{"formula": "LaPtIn", "sg": "P-62m", "xc": "r²SCAN", "formation energy [eV/atom]": -1.11}
{"formula": "Sc2BiAlO6", "sg": "R3", "xc": "GGA-PBE", "formation energy [eV/atom]": -2.72}
{"formula": "Ga3Al2InN6", "sg": "P31m", "xc": "PBEsol+D3", "formation energy [eV/atom]": -1.00}
{"formula": "Co3 Ga1 Hf1 Ta1", "sg": "P-6m2, No. 187", "xc": "MACE-MPA-0 (machine-learned potential)", "formation energy [eV/atom]": -0.35}
{"formula": "ordered InP0.5As0.5", "sg": "R3m, No. 160", "xc": "PBE+D4", "remark": "doubtful: it includes the strain energy of another functional's geometry", "formation energy [eV/atom]": -0.18}
{"formula": "Hg1 S3 Zr1", "sg": "R-3c, No. 167", "xc": "MACE-MPA-0 (machine-learned potential)", "formation energy [eV/atom]": -0.82}
{"formula": "Hg1 Se1 Te1 Zn1", "sg": "P3m1, No. 156", "xc": "PBEsol+D3(BJ)", "remark": "doubtful: it includes the strain energy of another functional's geometry", "formation energy [eV/atom]": -0.24}
{"formula": "K1 O8 Rb2 Ta1", "sg": "I-42m, No. 121", "xc": "GGA-PBEsol", "formation energy [eV/atom]": -1.51}
{"formula": "Al1 N5 Sc3 Y1", "sg": "Cm, No. 8", "xc": "GGA-PBEsol", "formation energy [eV/atom]": -1.79}
{"formula": "FeBiSbTe4", "sg": "R3m", "case": "sheet, 1 layer", "xc": "rev-vdW-DF2", "formation energy [eV/atom]": 0.04}
{"formula": "KLaHfTiO6", "sg": "F-43m", "xc": "GGA-PBE", "formation energy [eV/atom]": -3.11}
{"formula": "CdMgSe2", "sg": "Pmc21", "xc": "r²SCAN", "remark": "doubtful: it includes the strain energy of another functional's geometry", "formation energy [eV/atom]": -1.11}
{"formula": "alpha-V2O5", "sg": "Pmmn, No. 59", "xc": "r²SCAN", "remark": "doubtful: it includes the strain energy of another functional's geometry", "formation energy [eV/atom]": -2.49, "experiment": "formation enthalpy = -1600 kJ/mol (298 K)"}
{"formula": "HfZrS4", "sg": "C2/m", "case": "sheet, 1 layer", "xc": "r2SCAN+rVV10", "remark": "doubtful: it includes the strain energy of another functional's geometry", "formation energy [eV/atom]": -1.80}
{"formula": "Ga3AlN4", "sg": "P3m1", "xc": "AM05", "remark": "doubtful: it includes the strain energy of another functional's geometry", "formation energy [eV/atom]": -0.86}
{"formula": "Nb1 O4 V1", "sg": "P2_1/c, No. 14", "xc": "GGA-PBEsol", "formation energy [eV/atom]": -2.56}
{"formula": "ordered Cs0.75Rb0.25O", "sg": "C2, No. 5", "xc": "GGA-PBEsol", "formation energy [eV/atom]": -1.12}
{"formula": "N3 Nb4 Ta2", "sg": "C2/m, No. 12", "xc": "PET-OMAD-S (machine-learned potential)", "formation energy [eV/atom]": -1.08}
{"formula": "Ba1 Ca1 Li2 Zn2", "sg": "Amm2, No. 38", "xc": "SevenNet-0 (machine-learned potential)", "formation energy [eV/atom]": -0.14}
{"formula": "Hf3 Sc1", "sg": "P6_3/mmc, No. 194", "xc": "PET-OMAD-S (machine-learned potential)", "formation energy [eV/atom]": -0.01}
{"formula": "V2C", "sg": "P-3m1", "xc": "LDA", "remark": "doubtful: it includes the strain energy of another functional's geometry", "formation energy [eV/atom]": -0.51, "experiment": "V2C (phase not stated): formation enthalpy = -147.4 kJ/mol"}
{"formula": "Mg1 S1 Sn1 Te1", "sg": "R3m, No. 160", "xc": "SevenNet-l3i5 (machine-learned potential)", "formation energy [eV/atom]": -0.66}
{"formula": "ordered Zr0.5Ti0.5S3", "sg": "Pm, No. 6", "case": "2D sheet, 1 monolayer", "xc": "PBE+D3(BJ)", "formation energy [eV/atom]": -1.20}
{"formula": "Ge1 Si1 W1", "sg": "I4mm, No. 107", "xc": "r²SCAN", "remark": "doubtful: it includes the strain energy of another functional's geometry", "formation energy [eV/atom]": -0.07}